DFT results

With r2SCAN+SOC, we obtain for FeSi2 (P4/mmm) a N(E) within ~0.4 eV of EF of 0.382 states/eV per atom.
Calculations on intermetallic Ag2ZnIn (Fmmm) with LDA yield a N(E) within ~0.4 eV of EF of 0.301 states/eV per atom.
Calculations on intermetallic MnRh2Al3 (P4/mmm) with LDA yield a N(E) within ~0.4 eV of EF of 0.436 states/eV per atom, a spin polarization near the Fermi level of -21.86 % and a maximum local spin moment of 2.051 μ_B.
Calculations on the indium chromium oxide InCrO2 (R-3m) with vdW-DF-cx+U yield a N(E) within ~0.4 eV of EF of 0.075 states/eV per atom, a spin polarization near the Fermi level of 4.46 % and a maximum local spin moment of 3.029 μ_B.